crystal, space group, case, method, result
strontium platinum hydride (SrPtH3), Pm-3m, (210) facet, DFT-r2SCAN, work function 3.34 eV
scandium cobalt nickel arsenide (ScCoNi3As4), P21/m, -, r2SCAN+rVV10, density 7.32 g/cm³; energy above competing phases 129 meV/atom; cohesive energy 4.48 eV/atom; states at Fermi level 0.54 per eV per atom
manganese cobalt silicide (Mn2CoSi), P4/nmm, (100) facet, DFT-r2SCAN, surface energy 1.95 J/m2
HfAg2SiO5, P21/c, -, DFT-r2SCAN, density 6.87 g/cm³; energy above competing phases 80 meV/atom; cohesive energy 5.71 eV/atom
FeYGeSi, Cmcm, (150) facet, DFT-r2SCAN, surface energy 1.01 J/m2
MgBaNaKI6, Cc, -, DFT-r2SCAN, energy of formation -1.60 eV/atom
cobalt titanium sulfide (Co3TiS5), I-4, -, r2SCAN+rVV10, volume 16.3 Å³/atom
Ca-Mn-Co compound CaMn2Co5, Cmcm, -, DFT-r2SCAN, energy of formation -0.07 eV/atom
Al2S3, Pnma, -, derived from r2SCAN and from the RPA on formation and cohesion (on r2SCAN's orbitals), excess of the RPA's formation energy over the functional's -0.10 eV per atom
V3Al4MgB4O16, P21/m, "double counting: following, bands: r2scan, kelvin: 600", r2SCAN+DMFT at 600 K, "magnetic ions' share of the states at the poorer edge of the gap by DMFT, taken as 0 if there is no gap or a wide band sets it 91 %"
Ir-Ga-Al compound Ir4GaAl2, I4/mmm, -, DFT-r2SCAN, net moment 0.00 μB/atom
CrP2N4, P2/c, -, r2SCAN+rVV10, largest atomic moment 3.09 μB; magnetisation 0.15 T; lead of parallel spins over the best other order -15.7 meV per magnetic atom
sodium cadmium oxide (Na4CdO3), Imm2, -, GW (G0W0 from HSE06), theoretical band gap 3.90 eV
GaInFeYN4, P21, -, DFT-r2SCAN, energy of formation -0.61 eV/atom
FeGaB, Cmmm, -, "PET-OMat, harmonic, on a structure that the potential relaxed and DFT didn't", "lowest optical phonon at Γ (negative if imaginary) by a learned potential 67 cm⁻¹; highest phonon at Γ without the LO shift by a learned potential 899 cm⁻¹; lowest phonon among the waves that double the cell (negative if imaginary) by a learned potential 40 cm⁻¹; most imaginary phonon (negative, or 0 if there is none) by a learned potential 0 cm⁻¹; top of the phonon spectrum by a learned potential 907 cm⁻¹; mean phonon frequency by a learned potential 324 cm⁻¹"
platinum rhodium telluride (PtRh3Te8), P-3m1, -, DFT-r2SCAN, density 8.48 g/cm³; energy above competing phases 17 meV/atom; cohesive energy 3.79 eV/atom; states at Fermi level 0.45 per eV per atom
lithium beryllium aluminum oxide (LiBe2AlO4), R-3m, -, DFT-HSE06, theoretical least direct gap 9.02 eV
manganese aluminum nitride (MnAl3N4), Cm, -, DFT-r2SCAN, density 3.70 g/cm³; cohesive energy 5.40 eV/atom; states at Fermi level 0.172 per eV per atom
Ta6GeBi, P-1, -, DFT-r2SCAN, energy of formation -0.12 eV/atom
Cd2InSbTe2, Imm2, -, DFT-r2SCAN, energy of formation -0.44 eV/atom
titanium beryllium oxide (TiBe3O), P3, -, DFT-r2SCAN, density 3.17 g/cm³; energy above competing phases 86 meV/atom; cohesive energy 5.04 eV/atom; states at Fermi level 0.24 per eV per atom
yttrium molybdenum nitride (YMo2N5), C2/c, -, DFT-r2SCAN, energy of formation -0.92 eV/atom
potassium osmium beryllium hydride (KOsBeH7), P63mc, -, DFT-r2SCAN, net moment 0.00 μB/atom
yttrium indium nitride (Y3InN4), Cmmm, -, DFT-r2SCAN, volume 14.2 Å³/atom